DFT results

| Crystal | Symmetry | System | Theory | Remark | Result |
|---|---|---|---|---|---|
| Al₇BN₈ | #8 | In substituting for B (In_B), alloy with an ordered atomic arrangement | r2SCAN | - | distance from the In atom to its nearest neighbour, N (charge 0) 2.12 Å; displacement of the In atom from the lattice site (charge 0) 0.09 Å; distance from the In atom to its nearest neighbour, N (charge -2) 2.22 Å; displacement of the In atom from the lattice site (charge -2) 0.26 Å |
| perovskite-type SrHfO₃ in which barium replaces 4 of the strontium atoms in 8 formula units | - | zero-stress SQS, single configuration, sp. gr. Pmm2, pseudocubic c ≥ b ≥ a | LDA | the same calculation in r2SCAN+rVV10 missed its lab check | soft-mode frequency along a 35 cm-1; soft-mode frequency along b 69 cm-1; soft-mode frequency along c 212 cm-1; soft-mode share of the ionic permittivity along a 0.17; soft-mode share of the ionic permittivity along b 0.13; soft-mode share of the ionic permittivity along c 0.42 |
| TaI₂* + H* -> TaI* + HI* step on the Al-terminated Al₃Ta(110) slab | - | - | RPBE//rev-vdW-DF2 | this method puts whole depositions too far uphill | reaction energy (each species adsorbed separately) 1.74 eV |
| beta-AlNi | - | Zr substituting for Ni (Zr_Ni) | PBEsol | not checked against measurements | change in formation energy at a hydrostatic volume change of -1.5% 268 meV; change in formation energy at a hydrostatic volume change of +1.5% -260 meV; change in formation energy at -2% biaxial strain in the (001) plane 113 meV; change in formation energy at +2% biaxial strain in the (001) plane -377 meV; change in formation energy at -1% strain under uniaxial stress along [100] 22 meV; change in formation energy at +1% strain under uniaxial stress along [100] -52 meV |
| non-crystalline In–Ga–Zn oxide with [In]:[Ga]:[Zn] = 4:1:1 | - | In atom (neighbours O at 2.12, 2.12, 2.15, 2.30, 2.33 and 2.42 Å; nearest metal In at 3.18 Å; 2.7 Å from the defect) at interstitial H (charge +1; as a hydroxyl; nearest metals In at 2.6 Å, Zn at 2.6 Å, In at 2.7 Å, In at 2.8 Å and Ga at 3.2 Å) | r2SCAN | not checked against measurements; a learned potential made the glass; without the cell's charged background, about 0.2 eV higher per unit of positive charge; with the core hole its sign may differ | initial-state In 1s binding-energy shift (relative to its element's mean in the defect-free film) 0.60 eV; initial-state In 1s binding-energy shift (relative to the same atom without the defect) 0.43 eV |
| the reaction CH3CH2OH* → CH2CH2OH* + H* on Mo(110) precovered with 10.7 F per nm² | - | 1.12 nm² cell | RPBE//rev-vdW-DF2 | the layer has a lower arrangement that the search missed; the layer rearranges into a higher form than its reference, and a lower one may exist; any barrier to entering the layer is left out | energy of the transition state relative to the gas-phase reactant 0.87 eV |
| the aqueous cleavage of the Sn-O bond of Sn(OH)3-OZn(OH)(H2O)2 (a cluster model of an oxide of In, Ga, Zn or Sn, such as IGZO or ITO) by H2O2 (keeping its O-O bond) | - | 3 further explicit waters, etchant at 1 mol/L, a path on which the metal first binds the new group | ωB97M-V/C-PCM//B3LYP-D4 | this method missed its lab check; includes the metal's uptake of water; the metal may hold too few waters; forms with a further bridge, which can be much lower, were left out | Gibbs energy of the reactant complex relative to the separated reactants (25 °C) -96.7 kJ/mol; Gibbs energy of the first transition state relative to the separated reactants (Sn-O forms and H transfer, 25 °C) -72.5 kJ/mol; Gibbs energy of the first intermediate relative to the separated reactants (with the bond whole and a new group other than water on the metal, 25 °C) -114.6 kJ/mol; Gibbs energy of the second transition state relative to the separated reactants (2 H transfers, 25 °C) -44.8 kJ/mol; Gibbs energy of the second intermediate relative to the separated reactants (with the bond whole and a new group other than water on the metal, 25 °C) -57.2 kJ/mol; Gibbs energy of the third transition state relative to the separated reactants (Sn-O breaks, 25 °C) -57.1 kJ/mol |
| Ru(0001) with no preadsorbed species | - | band of the up-and-down vibration of H bonded to three Ru (mixed with the in-plane vibration of H bonded to three Ru; one mode per cell) at the reacting site before the step Me* + H* → CH4 (earlier: CH4 dissociates at a bond to H), computational cell 1.0 nm² in area | PBEsol | such values missed their lab check in r2SCAN+rVV10 | harmonic wavenumber 1154 cm-1 |
| Ga on As's site near the interface of pseudomorphic Al0.25Ga0.75As on GaAs(001) | - | 4.9 Å into the Al0.25Ga0.75As from interface 1, at a site bonded to 1 Al + 3 Ga, Fermi level at the VBM of GaAs, against α-Ga and grey As | r2SCAN | one site in one model; not checked against measurements | formation energy (charge +1) 2.82 eV; formation energy (charge 0) 2.71 eV; formation energy (charge -1) 2.89 eV; formation energy (charge -2) 3.44 eV |
| gaseous TaHCl3 | - | name: trichlorohydridotantalum | ωB97M-V//ωB97X-D3(BJ) | - | change in the cation's energy on relaxing from the neutral's geometry -0.42 eV; change in the anion's energy on relaxing from the neutral's geometry -0.27 eV |
| clean RuAl(110) | - | F atom (bonded to Ta; F-Ta 1.87 Å) of intact adsorbed TaF5, 1.00 nm⁻² coverage | r2SCAN+rVV10 | - | height above the adsorbate-free surface's top heavy atom 2.9 Å |
| the gas-phase dissociation NiPr2⁺ (rearranged) → (CH3)2CHNC(CH3)2⁺ + H | - | parent molecule: diisopropylaminyl radical | ωB97M-V//ωB97X-D3(BJ) | not checked against measurements | dissociation energy at 0 K 4.21 eV |